Calculated properties

(111)-oriented Si slab terminated with one H per top atom and then given 5.2 Br-for-H substitutions per nm², recoil ejection of SiBr from the surface, kick along the outward normal to the group SiBr as a whole, which has 3 Si-Si bonds to the surface and whose Si lies 2.23 Å below the highest atom, 1.15 nm² cell at 0 K, one trajectory after a recoil of 16.42 eV, the departing fragment being the kicked atoms with any ligands that hung on them, less any that have broken away; r2SCAN molecular dynamics; magnetic moment within the departing fragment's atomic spheres (at 82.49 fs) 0.09 μB; magnetic moment within the departing fragment's atomic spheres (at 95.69 fs) 0.02 μB
hydroxylated monoclinic HfO2(001), with 7.6 bridging OH per nm², then modified (OH replaced by Br: 5.7 per nm²), recoil ejection of HfBr from the surface, one trajectory at a recoil energy of 15.82 eV, collective outward-normal kick to HfBr including bridging ligands, 4 Hf-O, 1 Hf-Br and 1 Br-Hf surface bonds, Hf 2.67 Å below the highest atom, 1.06 nm² cell, 0 K, departing species defined as the kicked atoms and any ligands hanging on them, excluding any that split off; r2SCAN molecular dynamics (remark: may be off, as the trajectory didn't conserve energy well); magnetic moment within the departing fragment's atomic spheres (at 167.8 fs) 0.00 μB; magnetic moment within the departing fragment's atomic spheres (at 214.3 fs) 0.00 μB; magnetic moment within the departing fragment's atomic spheres (at 274.3 fs) 0.00 μB; magnetic moment within the departing fragment's atomic spheres (at 332.8 fs) 0.00 μB; magnetic moment within the departing fragment's atomic spheres (at 424.3 fs) 0.00 μB; magnetic moment within the departing fragment's atomic spheres (at 487.3 fs) 0.00 μB